Computed values

MgHf2Zr (P4mm), In-for-Mg substitution (In(Mg)), on 1 of 9 sublattice sites | DFT (r2SCAN) (remark: doubtful: the k-mesh, or the interpolation on it, may be too coarse) | lattice parameter along the a axis 3.131 Å | lattice constant c 9.189 Å | doped-site bond distance d_avg, averaged over the 12 nearest neighbours 3.202 Å
Ti4InGeC2 (P-6m2) | DFT (r2SCAN) | E_f -0.88 eV/atom
InGa5Sb6 (P3m1), neutral In antisite on the Ga site (In(Ga)) (site 1 of 5), 48 atoms per supercell | r2SCANh | calculated maximum gap around the Fermi energy 0.571 eV | calculated gap between the highest occupied and lowest unoccupied levels 0.571 eV
(010) Ba3LaO4 surface (C2/m), t_film = 9.4 Å | DFT (r2SCAN) | surface energy σ 0.85 J/m²
LaScNi10 (Pmmm), neutral vacant Ni site (Vac(Ni)) (site 5 of 5), 24 atoms per supercell | hybrid DFT (HSE06) (remark: doubtful: the cells may be in different spin or electronic states, so their differences needn't come from the stated change) | density of electronic states g(E) within roughly 0.4 eV on either side of the Fermi level 0.327 states/eV per atom | spin polarization P close to the Fermi level -15.29 % | net spin magnetic moment per cell 9.251 μB | largest atomic spin magnetic moment 0.992 μB
C-type lutetium pyrosilicate, Bi-for-Si substitution (Bi(Si)), on 1 of 8 sublattice sites | hybrid DFT (HSE06) | lattice parameter along the a axis 6.796 Å | unit cell dimension b 8.973 Å | lattice constant c 4.807 Å | doped-site bond distance d_avg, averaged over the 4 nearest neighbours 2.049 Å | ΔV/V (per-atom volumes) 2.881 %
MgPb4S4Se (C2/m) | MACE-MPA-0 (machine-learned potential) | minimum optical phonon frequency ω_min at the Γ point (imaginary modes negative) 35.36 cm-1
Ca6Si2O (P21/c), Hf substituting for Ca (site 1 of 3), 1 in 24 | hybrid DFT (HSE06) | substitutional energy 1.78 eV
rutile stannic oxide (P4_2/mnm), Se-for-Sn substitution (Se(Sn)), on 1 of 8 sublattice sites | hybrid DFT (HSE06) | lattice parameter along the a axis 4.766 Å | lattice constant c 3.187 Å | doped-site bond distance d_avg, averaged over the 6 nearest neighbours 2.052 Å | ΔV/V (per-atom volumes) 0.407 %
Hf3Ga3AlTl5 (F222) | DFT (LDA) (remark: doubtful: it includes the strain energy of another functional's geometry) | formation energy referenced to the I4/mmm phases of HfGaAl2 and HfGaTl2 7.382 meV atom⁻¹
strontium hexafluorotitanate, (110) slab, approximately 9 Å thick, indexed in the ordered unit cell, with Cl on the outermost F sites | DFT (r2SCAN) | calculated electronic band gap 0.74 eV
(100) KLi2F3 surface (I4/mmm), t_film = 3.8 Å | DFT (r2SCAN) | surface energy σ 0.49 J/m²
(010) Tl2ZrSe3 surface (P2_1/m), t_film = 6.0 Å | r2SCAN+rVV10 | VBM depth below vacuum 5.54 eV
ordered Si3.5Ge1.5C2 (P1), neutral Li interstitial defect (Li(i)), relative to the pure elements, supercell of 28 atoms | vdW-DF-cx (remark: doubtful: it includes the strain energy of another functional's geometry) | formation energy 1.06 eV
(10-10) Au5Sn surface (R32), t_film = 4.4 Å | DFT-PBEsol | surface energy σ 0.97 J/m²
(0001) Au3Ag surface (P6_3/mmc), t_film = 9.6 Å | DFT-PBEsol | work function Φ 5.07 eV
(001) V2Ni3 surface (Cmcm), t_film = 8.2 Å | DFT (r2SCAN) (remark: doubtful) | work function Φ 4.83 eV
V2W (C2/m) | DFT-PBEsol | bulk elastic modulus 237 GPa
RbK2IrH6 (Fm-3m), Sr-for-Rb substitution (Sr(Rb)), on 1 of 4 sublattice sites | DD-RSH-CAM | calculated gap between the highest occupied and lowest unoccupied levels 0.000 eV
Co2Al5 (P6_3/mmc), As-for-Co substitution (As(Co)) (12-fold site), on 1 of 8 sublattice sites | DFT-PBEsol | density of electronic states g(E) within roughly 0.4 eV on either side of the Fermi level 0.324 states/eV per atom
TaNbAgS4 (P3m1) | MS-PBEl (remark: doubtful: it includes the strain energy of another functional's geometry) | E_f -0.82 eV/atom
MgV4O10 (Amm2), Cr-for-vanadium substitution (Cr(V)) (8-fold site), x_Cr = 25% | MS-B86bl | density of electronic states g(E) within roughly 0.4 eV on either side of the Fermi level 0.160 states/eV per atom | spin polarization P close to the Fermi level 80.33 % | net spin magnetic moment per cell 3 μB | largest atomic spin magnetic moment 1.186 μB
(101) Ag2In surface (I4_1/amd), t_film = 8.2 Å | DFT (r2SCAN) | surface energy σ 0.85 J/m²
ZrZnInAl (Pmmm), Pb-for-In substitution (Pb(In)), on 1 of 8 sublattice sites | DFT-PBEsol | density of electronic states g(E) within roughly 0.4 eV on either side of the Fermi level 0.291 states/eV per atom
Sc2Ni12P7 (P-6), neutral Sc vacancy (18-fold site), 42-atom cell, from the pure elements | r2SCAN+rVV10 | formation energy 3.86 eV
Rb2NaInI4 (P2/m), Tl substituting for In, 1 in 4 | DFT (r2SCAN) | substitutional energy -0.52 eV
La3Ag5Zn6 (C2/m) | M06-SX | density of electronic states g(E) within roughly 0.4 eV on either side of the Fermi level 0.409 states/eV per atom
Y2AuSi2, (100) film, about 10 Å thick (on the ordered crystal's own axes), with La for the outermost Y | DFT-PBEsol | density of electronic states g(E) within roughly 0.2 eV on either side of the Fermi level 0.592 states/eV per atom
CrPt3 (I4/mmm) | DFT (r2SCAN) | lattice parameter along the a axis 3.881 Å | lattice constant c 7.872 Å
Ta2NbSi2 (P4/mbm) | DFT (LDA) | density of electronic states g(E) within roughly 0.2 eV on either side of the Fermi level 0.626 states/eV per atom
La4InTe3 (I4/mmm), Zn-for-In substitution (Zn(In)), on 1 of 4 sublattice sites | r2SCAN+SOC (remark: doubtful: it includes the strain energy of another functional's geometry) | substitutional energy 0.96 eV
ordered Sn0.3125Ge0.25Si0.4375 (Pm) | MACE-MPA-0 (machine-learned potential) | E_f 0.12 eV/atom